First-principles data

melt-quenched amorphous C:H (50 at.% H, density 1.538 g/cm³) by r2SCAN+rVV10 (remark: a learned potential made the glass) -> modulus of elasticity in tension 57.6 GPa, average atomic coordination 3.39, mean bond length 1.477 Å, formation energy 0.0667 eV atom⁻¹, pressure P 4.1 GPa
melt-quenched amorphous B0.881N0.119:H (33 at.% H, density 1.968 g/cm³) by r2SCAN+rVV10 (remark: a learned potential made the glass) -> modulus of elasticity in tension 194 GPa, average atomic coordination 5.62, mean bond length 1.747 Å, formation energy -0.0762 eV atom⁻¹, pressure P 7.4 GPa
melt-quenched amorphous SiC1.632 (density 2.216 g/cm³) by r2SCAN+rVV10 (remark: a learned potential made the glass) -> modulus of elasticity in tension 167 GPa, mean bond length 1.833 Å, formation energy 0.480 eV atom⁻¹, pressure P -5.1 GPa
amorphous Si54N40H6 at 2.490 g/cm³ by r2SCAN+rVV10 (remark: a learned potential made the glass) -> modulus of elasticity in tension 166 GPa, mean bond length 1.925 Å, formation energy -0.637 eV atom⁻¹, pressure P -4.4 GPa
amorphous Si57C43 at 2.564 g/cm³ by r2SCAN+rVV10 (remark: a learned potential made the glass) -> modulus of elasticity in tension 214 GPa, mean bond length 1.994 Å, formation energy 0.227 eV atom⁻¹, pressure P -8.2 GPa
melt-quenched amorphous Si:H (10 at.% H, density 2.199 g/cm³) by r2SCAN+rVV10 (remark: a learned potential made the glass) -> modulus of elasticity in tension 100 GPa, average atomic coordination 3.99, mean bond length 2.357 Å, formation energy 0.258 eV atom⁻¹, pressure P 0.15 GPa
melt-quenched amorphous Si-C-H-O (35 at.% C, 16 at.% H and 10 at.% O, balance Si, density 2.355 g/cm³) by r2SCAN+rVV10 (remark: a learned potential made the glass) -> modulus of elasticity in tension 164 GPa, mean bond length 1.874 Å, formation energy -0.330 eV atom⁻¹, pressure P -4.9 GPa
melt-quenched amorphous C:H (24 at.% H, density 2.352 g/cm³) by r2SCAN+rVV10 (remark: a learned potential made the glass) -> modulus of elasticity in tension 306 GPa, average atomic coordination 3.36, mean bond length 1.478 Å, formation energy 0.374 eV atom⁻¹, pressure P 8.7 GPa
melt-quenched amorphous Si-H-O (24 at.% H and 6 at.% O, balance Si, density 2.123 g/cm³) by r2SCAN+rVV10 (remark: a learned potential made the glass) -> modulus of elasticity in tension 78.0 GPa, average atomic coordination 3.83, mean bond length 2.275 Å, formation energy -0.0379 eV atom⁻¹, pressure P 2.3 GPa
amorphous C61Si39 at 2.315 g/cm³ by r2SCAN+rVV10 (remark: a learned potential made the glass) -> modulus of elasticity in tension 193 GPa, mean bond length 1.841 Å, formation energy 0.467 eV atom⁻¹, pressure P -5.9 GPa
melt-quenched amorphous Si0.169C0.74N0.091:H (23 at.% H, density 1.848 g/cm³) by r2SCAN+rVV10 (remark: a learned potential made the glass) -> modulus of elasticity in tension 108 GPa, average atomic coordination 3.25, mean bond length 1.602 Å, formation energy 0.148 eV atom⁻¹, pressure P 0.51 GPa
amorphous Ge21Te79 by r2SCAN+rVV10 (remark: a learned potential made the glass) -> modulus of elasticity in tension 20.0 GPa, average atomic coordination 2.56, mean bond length 2.719 Å, formation energy 0.0829 eV atom⁻¹
melt-quenched amorphous Si0.9C0.1:H (20 at.% H, density 2.200 g/cm³) by r2SCAN+rVV10 (remark: a learned potential made the glass) -> modulus of elasticity in tension 99.2 GPa, average atomic coordination 3.99, mean bond length 2.293 Å, formation energy 0.210 eV atom⁻¹, pressure P 1.2 GPa
melt-quenched amorphous Si0.275B0.637C0.088:H (9 at.% H, density 1.872 g/cm³) by r2SCAN+rVV10 (remark: a learned potential made the glass) -> modulus of elasticity in tension 119 GPa, average atomic coordination 4.97, mean bond length 1.903 Å, formation energy 0.293 eV atom⁻¹, pressure P -4.4 GPa
amorphous B-H-C-N (29 at.% H, 15 at.% C and 10 at.% N, balance B, 2.484 g/cc) by r2SCAN+rVV10 (remark: a learned potential made the glass) -> modulus of elasticity in tension 354 GPa, average atomic coordination 4.74, mean bond length 1.648 Å, formation energy 0.0451 eV atom⁻¹, pressure P 25 GPa
melt-quenched amorphous C-H-Si-O (23 at.% H, 9 at.% Si and 8 at.% O, balance C, density 2.259 g/cm³) by r2SCAN+rVV10 (remark: a learned potential made the glass) -> modulus of elasticity in tension 176 GPa, average atomic coordination 3.24, mean bond length 1.549 Å, formation energy -0.0869 eV atom⁻¹, pressure P 4.5 GPa